Simulation summary

1. Ag$_{2}$SiSe$_{3}$ (P2$_{1}$/c, No. 14), -1.2% uniaxial strain along [010]: PET-OMat-S (machine-learned potential) (remark: without LO-TO splitting) top optical phonon 439 cm⁻¹
2. AgBiF$_{4}$ (P4/mmm, No. 123): DFT-PBEsol (remark: without LO-TO splitting) top optical phonon 362 cm⁻¹